Calculated properties

Q: What does r2SCAN give for PtCu3 in I4/mmm?
A: The plasma frequency ωp is 5.48 eV, the rms Fermi velocity ⟨v_F²⟩^(1/2) is 7.10 ×10⁵ m/s, the ρ·λ is 12.9 ×10⁻¹⁶ Ω m², the lowest free-carrier plasma energy is 5.26 eV, the max. plasma freq. is 5.59 eV and the resistivity–mean free path product along the best axis is 12.5 ×10⁻¹⁶ Ω m².

Task: estimate the r2SCAN result for La2FeAl in Cm.
Answer: plasma frequency ωp 2.33 eV, rms Fermi velocity ⟨v_F²⟩^(1/2) 3.58 ×10⁵ m/s, ρ·λ 34.5 ×10⁻¹⁶ Ω m², lowest free-carrier plasma energy 1.78 eV, max. plasma freq. 2.88 eV and resistivity–mean free path product along the best axis 23.2 ×10⁻¹⁶ Ω m²

Q: What does r2SCAN give for IrNiW in Imm2?
A: The plasma frequency ωp is 5.34 eV, the rms Fermi velocity ⟨v_F²⟩^(1/2) is 4.85 ×10⁵ m/s, the ρ·λ is 8.88 ×10⁻¹⁶ Ω m², the lowest free-carrier plasma energy is 3.14 eV, the max. plasma freq. is 7.22 eV and the resistivity–mean free path product along the best axis is 4.97 ×10⁻¹⁶ Ω m².

Task: estimate the r2SCAN+rVV10 result for K2TlTeS in P21/m.
Answer: plasma frequency ωp 2.77 eV, rms Fermi velocity ⟨v_F²⟩^(1/2) 9.08 ×10⁵ m/s, ρ·λ 58.1 ×10⁻¹⁶ Ω m², lowest free-carrier plasma energy 0.12 eV, max. plasma freq. 4.80 eV and resistivity–mean free path product along the best axis 19.4 ×10⁻¹⁶ Ω m²